Calculated properties

HSE06 hybrid DFT gives the (010) surface of MgLa2ZrO6 [P21/c] (11.5 Å film) a calculated band gap of 4.72 eV.
HSE06 hybrid DFT predicts that Ga$_4$BP$_4$Sb [R3m] (remark: doubtful: it includes the strain energy of another functional's geometry) has a formation energy of -0.17 eV per atom.
MACE-MPA-0 (machine-learned potential) gives the (11-20) surface plane of BeLiAs [P6$_3$mc] (d$_{slab}$ = 9.6 Å) a surface energy of 0.70 J/m².
PET-OMat-S (machine-learned potential) predicts that P substituting for S (site 2 of 6) in Cd2HgS3 [Cm] (1 in 18) has a substitution energy of 1.64 eV.
SevenNet-l3i5 (machine-learned potential) predicts that Al$_9$NiTi$_2$Pt$_3$ [R3] has a transverse speed of sound in a polycrystal of 2.162 km/s and an elastic Debye temperature of 284.9 K.
r2SCAN meta-GGA predicts that Mg2PdGa8 [Cmmm] has a density of states within about 0.4 eV of the Fermi level of 0.334 states/eV per atom.
DFT (PBEsol) predicts that a Fe atom occupying a Ru lattice site ($\mathrm{Fe_{Ru}}$) in RuBa$_3$NaO$_6$ [R-3c] (1 of 4 replaced) (remark: not the ground state; doubtful: two programs disagree under PBEsol) has a largest spin moment on one atom of 2.299 μB.
DFT (PBEsol) gives NiCo$_2$Ti$_2$Si$_4$ [P-3m1] a formation energy of -0.62 eV per atom.
DFT-LDA gives a Ge atom occupying a Ga lattice site ($\mathrm{Ge_{Ga}}$) (10-fold site) in Ga$_6$Zn$_2$Ba [P4/mmm] (1 of 24 replaced) a density of states within about 0.4 eV of the Fermi level of 0.340 states/eV per atom.
DFT-LDA gives the (11-20) surface of La2CoSi [R3m] (4.0 Å film) (remark: doubtful: it includes the strain energy of another functional's geometry) a surface energy of 1.08 J/m².
PET-OMat-S (machine-learned potential) predicts that the (100) surface plane of Al$_2$Ga$_5$Zn$_4$ [C2/m] (d$_{slab}$ = 10.4 Å) has a surface energy of 0.43 J/m².
vdW-DF-cx predicts that the (111) surface plane of Ru$_3$V [Pm-3m] (d$_{slab}$ = 13.0 Å) has a work function of 4.93 eV.
HSE06 hybrid DFT predicts that a neutral missing Sb atom ($\mathrm{V_{Sb}}$) (next to 3 Sc and 3 Y) in Sc$_3$Y$_5$Sb$_8$ [R-3m] (vs. pure elements, 32 atoms/cell) (remark: doubtful: it includes the strain energy of another functional's geometry) has a formation energy of 3.37 eV.
DFT-LDA predicts that Pd$_4$Ge [Cmmm] (remark: doubtful: it includes the strain energy of another functional's geometry) has a formation energy of -0.31 eV per atom.
r2SCAN meta-GGA gives a neutral missing La atom ($\mathrm{V_{La}}$) in YLa$_2$Sb$_2$ [P4/mbm] (30-atom host supercell) a mean outward shift of the defect site's first shell of neighbours of -0.047 Å and a largest shift of a host atom of 0.327 Å.
r2SCAN meta-GGA gives a S atom occupying a C lattice site ($\mathrm{S_{C}}$) in tetragonal yttrium dicarbide [I4/mmm] (10% S substitution) a density of states within about 0.4 eV of the Fermi level of 0.215 states/eV per atom.
DFT-LDA gives the (010) surface plane of Si$_5$CGe$_4$ [Cm] (d$_{slab}$ = 7.5 Å) a density of states within about 0.2 eV of the Fermi level of 0.169 states/eV per atom.
WC gives PbPd$_6$ScGe [P-6] a volume of 16.3 Å³ per atom.
HSE06 hybrid DFT predicts that the (0001) surface of Fr2ThI6 [P-3m1] (13.7 Å film) has a calculated smallest direct gap of 4.231 eV.
GW (G0W0 from HSE06) gives a Pb atom occupying a Si lattice site ($\mathrm{Pb_{Si}}$) in beta-YPS [C2/m] (1 of 6 replaced) a calculated widest gap near the Fermi level of 5.918 eV and a calculated gap between filled and empty levels of 5.918 eV.
OFR2 gives BiLa$_4$P$_2$Te [P2/m] a density of states within about 0.4 eV of the Fermi level of 0.352 states/eV per atom.
PET-OMat-S (machine-learned potential) gives NiCo$_2$Fe$_4$Mn$_3$ [Pmmm] a formation energy of 0.04 eV per atom.
HSE06 hybrid DFT gives ZnHg$_2$S$_3$ [Cmc2$_1$] a calculated band gap of 1.25 eV.
r2SCAN+rVV10 predicts that the (11-20) surface plane of Cu$_5$Ni [P-3m1] (d$_{slab}$ = 5.0 Å) has a density of states within about 0.2 eV of the Fermi level of 0.457 states/eV per atom, a spin polarisation near the Fermi level of -21.91 % and a largest spin moment on one atom of 0.734 μB.
HSE06 hybrid DFT predicts that the (001) surface plane of Rh$_4$YGe$_2$ [P4$_2$/mnm] (d$_{slab}$ = 9.6 Å) has a calculated band gap of 0.00 eV.
DFT (PBEsol) predicts that ZnIn2Se3S [Cm] has a bulk modulus of 40 GPa.
DFT (PBEsol) gives a (110) film of FeNi (~10 Å thick ({110} of the parent cubic lattice), outermost Fe replaced by Mn) a magnetic moment of 1.78 μB per atom.
DFT (PBEsol) gives ordered Hf$_{0.5}$Zr$_{1.5}$Fe$_2$Cu [P1] a density of states within about 0.4 eV of the Fermi level of 1.105 states/eV per atom and an energy of mixing from Zr2Fe2Cu and Hf2Fe2Cu in the C2/c structure of 0.410 meV/atom.
DFT (PBEsol) gives a Ru atom occupying a Hf lattice site ($\mathrm{Ru_{Hf}}$) in scheelite hafnium germanate (25% Ru substitution) (remark: doubtful: differences from other cells or methods may come from unequal k-meshes, smearings or other settings) a largest spin moment on one atom of 1.237 μB.
LAK predicts that the (110) surface of BeO [F-43m] (13.4 Å film) has an ionization energy of 7.68 eV.
r2SCAN+SOC gives the (010) surface plane of In$_5$Cu$_2$Sr [C2/m] (d$_{slab}$ = 7.8 Å) a density of states within about 0.2 eV of the Fermi level of 0.468 states/eV per atom.
r2SCAN+D3(BJ)-ATM gives the (001) surface plane of CuCaO$_2$ [Cmcm] (d$_{slab}$ = 3.8 Å) a calculated band gap of 0.46 eV. In experiments on bulk CuCaO2 (P4/mmm), the band gap is 1.5 eV.